- Co2 O8 Sr1 V2 (R-3): r2SCAN net spin moment 0.0 μB per atom
- In4Se (P-421c): PBE (remark: doubtful: it includes the strain energy of another functional's geometry) heat of formation -0.1 eV/atom
- Sr2ZrPbO6 (P4/mmm), on the lattice of Ba2ZrPbO6: PBEsol mean nearest-neighbour distance 2.274 Å, mean distance between the strontium site and the 12 closest atoms 2.994 Å
- Se3 W1 (P4/ncc): rev-vdW-DF2 atomic volume 30 Å³ per atom